DFT results

According to DFT-PBE, a 2D sheet of Bi2Sb4Te9 has a calculated smallest direct gap of 1.002 eV.

According to DFT (r2SCAN), vanadium niobium oxide (VNbO4) (space group Cm) has a density of states within about 0.4 eV of the Fermi level of 0.222 states/eV per atom, a spin polarisation near the Fermi level of 66.28 % and a largest spin moment on one atom of 1.775 μB.